SiO2 in I41/amd
functional: BKS (force field)
relative total energy (C2/c phase taken as zero): -43.28 meV per atom